First-principles data

When tetragonal P42/nmc Hf0.5Zr0.5O2 with Al and Ta substituting 6.25% and 6.25% of the cations, respectively (clamped to the polar phase's (001) plane at -2% biaxial strain, in its own lowest orientation, one quasi-random Hf14Zr14Al2Ta2O64 cell) is calculated with r2SCAN (remark: the same calculation in r2SCAN+rVV10 missed its lab check; the tetragonal cell is distorted, and is tetragonal only on average), the mean static dielectric constant at fixed strain is 26.2, the out-of-plane static dielectric constant at fixed strain, with the fourfold axis along the film normal is 17.2, the minimum principal value of the static relative permittivity tensor at fixed strain is 17.2, the intermediate principal value of the clamped static dielectric tensor is 26.3 and the maximum principal static dielectric constant, strain-clamped is 35.1.

We ran LDA on tetragonal (P42/nmc) Hf0.75Zr0.25O2 with Sr on 6.25% of the cation sites and compensating vacancies on 3.12% of the O sites (stress-free, one quasi-random Hf23Zr7Sr2O62 cell) (remark: the same calculation in r2SCAN+rVV10 missed its lab check; the tetragonal cell is distorted, and is tetragonal only on average; linear only in small fields) and found that its mean static dielectric constant at fixed strain is 39.7, its minimum principal value of the static relative permittivity tensor at fixed strain is 27.3, its intermediate principal value of the clamped static dielectric tensor is 34.0 and its maximum principal static dielectric constant, strain-clamped is 57.8.

When La-doped, O-deficient Pca2_1 HfO2 with La on 6.25% of cation sites and O vacancies on 1.56% (charge-compensating) plus 3.12% (uncompensated) of the O sites (stress-free, one quasi-random Hf30La2O61 cell) is calculated with r2SCAN (remark: not checked against measurements), the mean static dielectric constant at fixed strain is 23.2, the one third of the trace of the optical dielectric tensor is 5.23, the static dielectric constant for E ∥ a (long axis), clamped cell is 20.2, the static dielectric constant along b at fixed strain is 24.7 and the ε33^S (static, polar axis c) is 24.7.

When anatase TiO2 with 1 Mg for Ti and 2 Ta for Ti in 8 formula units (lowest arrangement found, stress-free, space group Cm, the ideal anatase cell's axes a ≤ b, single domain at 0 K and fixed strain) is calculated with LDA (remark: the same calculation in r2SCAN+rVV10 missed its lab check), the ⟨εs⟩ is 45.3, the zero-frequency relative permittivity along a is 57.3, the b-axis static k value is 58.7 and the static permittivity εc is 20.0.

We ran r²SCAN+rVV10 on the tetragonal P42/nmc phase of ZrO2 with 3.12% of the O sublattice left vacant without charge compensation (stress-free, Zr32O62 cell) (remark: this method missed its lab check) and found that its mean static dielectric constant at fixed strain is 47.7, its minimum principal value of the static relative permittivity tensor at fixed strain is 18.6, its intermediate principal value of the clamped static dielectric tensor is 60.8 and its maximum principal static dielectric constant, strain-clamped is 63.7.

When Ca/Ta co-substituted anatase TiO2 with 1 Ca and 2 Ta on the Ti sublattice per 16 f.u. (lowest arrangement found, stress-free, space group P1, the ideal anatase cell's axes a ≤ b, single domain at 0 K and fixed strain) is calculated with PBEsol (remark: the same calculation in r2SCAN+rVV10 missed its lab check; the cell is polar, so this may be a frozen ferroelectric's response), the ⟨εs⟩ is 49.8, the zero-frequency relative permittivity along a is 58.0, the b-axis static k value is 64.8 and the static permittivity εc is 26.7.

We ran LDA on Hf0.5Zr0.5O2:Ho (6.25 cat%) in the monoclinic P21/c phase with compensating V_O on 1.56% of sites (stress-free, one quasi-random Hf15Zr15Ho2O63 cell) and found that its mean static dielectric constant at fixed strain is 18.0, its minimum principal value of the static relative permittivity tensor at fixed strain is 15.2, its intermediate principal value of the clamped static dielectric tensor is 18.6 and its maximum principal static dielectric constant, strain-clamped is 20.3.

When monoclinic (P21/c) ZrO2 with Gd on 12.5% and Si on 6.25% of cation sites and compensating vacancies on 3.12% of O sites (stress-free, one quasi-random Zr26Gd4Si2O62 cell) is calculated with HSE06, the mean static dielectric constant at fixed strain is 19.3, the minimum principal value of the static relative permittivity tensor at fixed strain is 17.3, the intermediate principal value of the clamped static dielectric tensor is 19.1 and the maximum principal static dielectric constant, strain-clamped is 21.5.

When tetragonal (P42/nmc) Hf0.5Zr0.5O2 with La on 12.5% of the cation sites and compensating vacancies on 3.12% of the O sites (clamped to the polar phase's (001) plane at +2% biaxial strain, in its own lowest orientation, one quasi-random Hf14Zr14La4O62 cell) is calculated with r2SCAN (remark: the same calculation in r2SCAN+rVV10 missed its lab check; the tetragonal cell is distorted, and is tetragonal only on average), the mean static dielectric constant at fixed strain is 39.4, the static permittivity normal to the film at fixed strain, with its fourfold axis in the film's plane is 42.5, the minimum principal value of the static relative permittivity tensor at fixed strain is 28.5, the intermediate principal value of the clamped static dielectric tensor is 41.9 and the maximum principal static dielectric constant, strain-clamped is 48.0.

We ran LDA on monoclinic (P21/c) ZrO2 with uncompensated vacancies on 1.56% of the O sites (clamped to the polar phase's (001) plane at 0% biaxial strain, in its own lowest orientation, Zr32O63 cell) (remark: not checked against measurements) and found that its mean static dielectric constant at fixed strain is 19.6, its ε⊥ at constant strain (long axis ∥ film normal, twofold axis in the film plane) is 16.0, its one third of the trace of the optical dielectric tensor is 5.57, its minimum principal value of the static relative permittivity tensor at fixed strain is 15.8, its intermediate principal value of the clamped static dielectric tensor is 20.8 and its maximum principal static dielectric constant, strain-clamped is 22.2.

When Si-doped t-ZrO2 (P42/nmc) with 3.12% cation substitution and 1.56% of O sites vacant, the vacancies left uncompensated (stress-free, one quasi-random Zr31SiO63 cell) is calculated with r2SCAN (remark: the same calculation in r2SCAN+rVV10 missed its lab check), the mean static dielectric constant at fixed strain is 46.6, the minimum principal value of the static relative permittivity tensor at fixed strain is 20.1, the intermediate principal value of the clamped static dielectric tensor is 57.1 and the maximum principal static dielectric constant, strain-clamped is 62.6.

We ran r²SCAN+rVV10 with PBEsol's Born charges and ε∞ on Ruddlesden-Popper Sr3Ti2O7 with 2 Sn for Ti in 2 formula units (lowest arrangement found, stress-free, space group P21/m, the ideal Ruddlesden-Popper cell's axes a ≤ b, single domain at 0 K and fixed strain) (remark: this method missed its lab check) and found that its ⟨εs⟩ is 24.3, its zero-frequency relative permittivity along a is 27.6, its b-axis static k value is 27.6 and its static permittivity εc is 17.8.